Simulation summary

Task: estimate the DFT (r2SCAN) result for tetragonal ThCoAsN (space group P4/nmm, tetragonal) (remark: the magnetic order is undecided).
Answer: net magnetic moment 0.15 μB per atom

Task: estimate the DFT (r2SCAN) result for trigonal Li9Co8Al19 (space group P-31m, trigonal).
Answer: net magnetic moment 0.00 μB per atom